Computed values

[r²SCAN] amorphous InGaZnO4, In atom (bonded to 5 O; 3.24 Å from the defect) at interstitial H (charge -1; as a hydroxyl; nearest metals Ga at 2.3 Å, In at 2.8 Å, In at 2.9 Å, In at 3.2 Å and In at 3.3 Å) (remark: such values missed their lab check, which had only other elements; a learned potential made the glass; it may ionize in a larger cell; metals trap two of the electrons, and in HSE06 such forms are almost never as stable as charge +1): ¹¹⁵In nuclear quadrupole coupling constant (C_Q) = 151 MHz, electric-field-gradient (EFG) asymmetry η = 0.85
[r²SCAN] amorphous In-Zn-O with In:Zn = 1:1, In atom (bonded to 6 O; 3.90 Å from the defect) at interstitial H (charge -1; as H on metal; nearest metals In at 1.7 Å, In at 1.9 Å, In at 2.7 Å, In at 2.8 Å and In at 3.4 Å) (remark: such values missed their lab check, which had only other elements; a learned potential made the glass; usually not the lowest form at this charge): ¹¹⁵In nuclear quadrupole coupling constant (C_Q) = -179 MHz, electric-field-gradient (EFG) asymmetry η = 0.33
[LAK on r2SCAN geometries] amorphous oxide with a metal composition of In:Ga:Zn = 5:1:3, In atom (bonded to 5 O; 2.81 Å from the defect) at interstitial H (charge -1; as H on metal; nearest metals In at 1.9 Å, In at 1.9 Å, In at 2.5 Å, In at 2.8 Å and Zn at 3.3 Å) (remark: such values missed their lab check, which had only other elements; a learned potential made the glass; usually not the lowest form at this charge; the sign means little, as η is near 1): ¹¹⁵In nuclear quadrupole coupling constant (C_Q) = -142 MHz
[r²SCAN] amorphous oxide with a metal composition of In:Ga:Zn = 3:1:2, In atom (bonded to 5 O at 2.07 to 2.28 Å), melt-quench model no. 7, without defects (remark: such values missed their lab check, which had only other elements; a learned potential made the glass): ¹¹⁵In nuclear quadrupole coupling constant (C_Q) = -215 MHz, electric-field-gradient (EFG) asymmetry η = 0.56
[HSE06 on r2SCAN geometries] amorphous oxide with a metal composition of In:Ga:Zn = 1:3:6, In atom (bonded to 5 O; 2.80 Å from the defect) at interstitial H (charge -1; as a hydroxyl; nearest metals Zn at 2.4 Å, Zn at 2.4 Å, Zn at 2.6 Å, Ga at 2.7 Å and Ga at 2.8 Å) (remark: such values missed their lab check, which had only other elements; a learned potential made the glass; metals trap two of the electrons, and in HSE06 such forms are almost never as stable as charge +1; includes a lasting rearrangement of the glass): ¹¹⁵In nuclear quadrupole coupling constant (C_Q) = 142 MHz
[r²SCAN] amorphous oxide with a metal composition of In:Ga:Zn = 1:2:1, In atom (bonded to 5 O; to 6 O without the defect; 2.50 Å from the defect) at an O vacancy holding two H (charge +2; as one H on metal and a hydroxyl; the missing O was bonded to 2 In, 1 Ga and 1 Zn; nearest metals Zn at 2.0 Å, Ga at 2.1 Å, In at 2.5 Å, In at 2.9 Å and Ga at 3.2 Å) (remark: such values missed their lab check, which had only other elements; a learned potential made the glass): ¹¹⁵In nuclear quadrupole coupling constant (C_Q) = -423 MHz, electric-field-gradient (EFG) asymmetry η = 0.38
[LAK on r2SCAN geometries] amorphous In-Ga-Zn oxide (In:Ga:Zn = 3:1:1), In atom (bonded to 6 O at 2.12 to 2.28 Å), defect-free, quenched sample 4 (remark: such values missed their lab check, which had only other elements; a learned potential made the glass): ¹¹⁵In nuclear quadrupole coupling constant (C_Q) = 149 MHz
[r²SCAN] amorphous In-Zn-O with In:Zn = 1:3, In atom (bonded to 6 O; 3.81 Å from the defect) at an O vacancy (charge +2; the missing O was bonded to 2 In and 2 Zn; nearest metals Zn at 1.8 Å, Zn at 2.4 Å, In at 2.6 Å, Zn at 2.6 Å and In at 2.7 Å) (remark: such values missed their lab check, which had only other elements; a learned potential made the glass): ¹¹⁵In nuclear quadrupole coupling constant (C_Q) = -113 MHz, electric-field-gradient (EFG) asymmetry η = 0.20